Calculated properties

Q: What does DFT-PBEsol give for interstitial C segregated to the (112)[1-10] STGB of the θ phase CuAl2 (solute concentration at the boundary of 1 atom/0.83 nm²) (remark: not checked against measurements)?
A: The ground-state-site segregation energy from an interstitial site in bulk CuAl2 (negative if energetically favourable) is -0.31 eV.

Q: What does DFT-r2SCAN give for interstitial N at the coincidence interface of Al-terminated θ-CuAl2(001) with O-terminated α-quartz SiO2(0001) (one solute atom per 1.08 nm², with SiO2 strained 3.5% and -0.4% to fit a 3:5 surface-cell match at 15° rotation) (remark: not checked against measurements; an idealized interface, with no sites tried inside the SiO2; the partner has distorted)?
A: The ground-state-site segregation energy from an interstitial site in bulk CuAl2 (negative if energetically favourable) is -0.54 eV.